According to BLYP, intermetallic Ti$_3$AuAl$_2$(010) surface (Cmmm) (thickness t = 11.7 Å) (remark: doubtful: it includes the strain energy of another functional's geometry) has a specific surface energy of 1.3 J/m2.

According to r²SCAN, intermetallic Fe$_2$Pt$_2$Ni$_3$ (I4/mmm) has a magnetic moment per atom of 1.2 μ_B/atom.

According to HSE06, a (100) film of Zr2PdH2 (about 8 Å thick, with Br for the outermost H) has a work function of 3.6 eV.

At the HSE06 level, Rb2AgCoCl6 (P-3m1) shows a theoretical electronic band gap of 2.7 eV.

According to HSE06, a (010)-oriented surface of BaAgBiTe$_3$ (barium silver bismuth telluride) (P2$_1$/m) (thickness t = 9.0 Å) has a theoretical direct band gap of 1.682 eV.

According to r²SCAN, Zn$_2$SnGeAs$_4$(100) surface (I-4) (thickness t = 5.7 Å) has an electron affinity χ of 4.9 eV.

At the r²SCAN level, a neutral Pd vacancy ($\mathrm{V_{Pd}}$) in intermetallic Be$_{12}$Pd (I4/mmm) (simulation box of 52 atoms) shows an average outward relaxation of the first-neighbor shell around the defect of -0.009 Å and a maximum change in position of a host atom of 0.043 Å.

According to PBEsol, intermetallic Sr$_2$Mg$_3$Ag$_2$ (C2/m) has a density of states within about 0.4 eV of the Fermi energy of 0.542 states/eV per atom.

At the MACE-MPA-0 (machine-learned potential) level, a neutral Cl vacancy ($\mathrm{V_{Cl}}$) in cesium uranyl chloride (C2/m) (pure-element reservoirs, 36-atom supercell) shows a formation energy E$_f$ of 2.1 eV.

According to r2SCAN+rVV10, Ga$_6$AlP$_3$As$_4$ (Cm) has a theoretical largest eigenvalue gap in the neighborhood of the Fermi level of 1.387 eV and a theoretical gap between the highest occupied and lowest unoccupied levels of 1.387 eV.

At the TM level, substitutional Sb on the Ge site ($\mathrm{Sb_{Ge}}$) in La$_2$Cu$_2$GeSn (P-6m2) (1/4 substitution) shows a density of states within about 0.4 eV of the Fermi energy of 0.597 states/eV per atom.

According to PBEsol, intermetallic RhIn$_2$ (I4/mcm) has a cell parameter a of 6.366 Å, a cell length c of 5.774 Å, a mass per unit volume of 9.438 g/cm³, an average nearest-neighbor distance of 2.750 Å and a shortest interatomic contact of 2.750 Å.

According to HSE06, substitutional Zr on the Nb site ($\mathrm{Zr_{Nb}}$) in Ta$_5$Nb$_2$MoC$_8$ (tantalum niobium molybdenum carbide) (C2/m) (1/4 substitution) (remark: doubtful: it includes the strain energy of another functional's geometry) has a ΔE$_{sub}$ of -0.8 eV.

According to r²SCAN, a (110) film of intermetallic IrCo$_2$Al (t ≈ 7 Å, outermost Al atoms replaced with Cu) has a magnetic moment per atom of 1.1 μ_B/atom.

At the PBEsol level, intermetallic Ba$_3$Sc$_2$Bi$_4$(010) surface (C2/m) (thickness t = 7.4 Å) shows a theoretical electronic band gap of 0.0 eV.

At the mBEEF level, a neutral Sc-on-Tl antisite in Na2ScTlCl6 (R3) (40-atom cell, from the pure elements) (remark: doubtful: it includes the strain energy of another functional's geometry) shows a formation energy E$_f$ of 0.4 eV.

At the r²SCAN level, InBiSb (indium bismuth antimonide) (P6$_3$/mmc) (remark: doubtful: the cell and its end members may not have kept one structure) shows a ΔH$_{mix}$ relative to InBi$_2$ (P6/mmm) and InSb$_2$ (P6/mmm) of -2.129 meV per atom.

According to MACE-MPA-0 (machine-learned potential), Li substituting for Cd in CdAs2 (I4122) (1 in 8) has a ΔE$_{sub}$ of -0.8 eV.

According to r²SCAN, a neutral native Sn interstitial ($\mathrm{Sn_{i}}$) in Sn$_2$Ge$_4$SeTe$_5$ (Pm) (pure-element reservoirs, 48-atom supercell) (remark: doubtful) has a formation energy E$_f$ of 0.9 eV.

At the r²SCAN level, a (100)-oriented surface of AcZn$_2$VN$_4$ (actinium zinc vanadium nitride) (I-42m) (thickness t = 10.7 Å) shows an ionisation energy of 5.1 eV.

According to r²SCAN, the (110) surface of Ba5Ga (P4/mmm) (11.7 Å film) has an average nearest-neighbor distance of 3.901 Å, a vertical distance between the film's topmost and bottommost nuclei of 9.843 Å and a shortest interatomic contact of 3.409 Å.

At the LDA level, Ga$_2$Si$_2$O$_7$(010) surface (P2$_1$/c) (thickness t = 9.4 Å) shows a theoretical electronic band gap of 2.5 eV.

According to PBEsol, InGa$_4$P$_5$ (indium gallium phosphide) (I-4m2) has a volume per atom of 21 Å³ per atom.

At the LDA level, HfAg (P4/nmm) (remark: doubtful: it includes the strain energy of another functional's geometry) shows a heat of formation of -0.1 eV/atom.